According to PBEsol, NbTiB4 (space group P6/mmm) has a near-Fermi-level density of states (DOS, window half-width ≈ 0.2 eV) of 0.237 states/eV per atom, an orientationally averaged unscreened plasma frequency of 6.741 eV, an in-plane Drude plasma frequency of 6.750 eV, a Drude plasma energy ħω_p along the c axis of 6.723 eV, a ρ$_{0λ}$ averaged over transport directions of 8.783 10⁻¹⁶ Ω m² and a ρ$_{0λ}$ within the basal plane of 8.771 10⁻¹⁶ Ω m².